Calculated properties

S1 Te4 Zn5 (space group R3m) was studied in PET-MAD-S 1.6 (machine-learned potential), where its enthalpy of formation equals -0.63 eV atom⁻¹.
Ge1 Si2 (space group Imm2) (+0.8% (001) biaxial strain) was studied in Tersoff (force field), where its cell volume per atom equals 21.0 Å^3/atom.